{"compound": "Ni4LaBaSi2", "space_group": "#187", "method": "r2SCAN meta-GGA", "E_form [eV per atom]": -0.5}
{"compound": "In3Pt7", "space_group": "#12", "method": "r2SCAN meta-GGA", "E_form [eV per atom]": -0.4}
{"compound": "Sn4MoMg", "space_group": "#140", "method": "r2SCAN meta-GGA", "E_form [eV per atom]": 0.0}
{"compound": "V3C2", "space_group": "#167", "method": "r2SCAN meta-GGA", "E_form [eV per atom]": -0.6}
{"compound": "PdRhYGe2", "space_group": "#119", "method": "r2SCAN meta-GGA", "E_form [eV per atom]": -0.9}
{"compound": "Zn2PbSrO2S2", "space_group": "#156", "method": "r2SCAN meta-GGA", "E_form [eV per atom]": -1.6}
{"compound": "Ba3As2P", "space_group": "#189", "method": "r2SCAN+rVV10", "E_form [eV per atom]": -1.3}
{"compound": "Ta3Ni7", "space_group": "P-1", "method": "r2SCAN meta-GGA", "E_form [eV per atom]": -0.3}
{"compound": "URb2O2Se2", "space_group": "#12", "method": "r2SCAN+rVV10", "E_form [eV per atom]": -2.2}
{"compound": "Li6CrO5Br", "space_group": "I-4m2", "method": "r2SCAN+U", "E_form [eV per atom]": -2.1}
{"compound": "Co6TbGe6", "space_group": "#191", "method": "r2SCAN meta-GGA", "E_form [eV per atom]": -0.2}
{"compound": "SnSrSb2", "space_group": "#140", "method": "r2SCAN+rVV10", "E_form [eV per atom]": -0.6}
{"compound": "NaCsAs3", "space_group": "#69", "method": "r2SCAN+rVV10", "E_form [eV per atom]": -0.5}
{"compound": "CrLi3H7", "space_group": "#8", "method": "r2SCAN meta-GGA", "E_form [eV per atom]": -0.3}
{"compound": "Na2Ba6Si4O15", "space_group": "P21/c", "method": "r2SCAN meta-GGA", "E_form [eV per atom]": -3.1}
{"compound": "K2HgUI6", "space_group": "R3", "method": "r2SCAN+U", "E_form [eV per atom]": -1.2}